Formula; Case; Method; Remark; log10(net TOF / s⁻¹) at 150 °C, without competing reactions; log10(net TOF / s⁻¹) at 250 °C, without competing reactions; log10(net TOF / s⁻¹) at 350 °C, without competing reactions
amorphous HfO₂ surface with an OH density of 6.7 nm⁻²; "reaction O-[C4H12NSi]* + Hf(NEtMe)4 → O-Hf(NEtMe)3* + [C4H12NSi]NEtMe (Hf(NEtMe)4 = tetrakis(ethylmethylamido)hafnium) at a full inhibitor layer of bis(dimethylamino)dimethylsilane (bound by SiMe2(NMe2)2 + H* → SiC4H12N* + C2H7N; 1.7 per nm²), 1.19 nm² cell, gas at 10 Pa"; transition-state theory on HSE06-D3(BJ)//r2SCAN+rVV10; "not checked against measurements; a higher saddle may lie on the way; from a constrained structure, not a true saddle; one patch of a glass that a learned potential made; other bonds change too; the true top may be higher; with estimated vibrations"; -17.6; -15.3; -13.7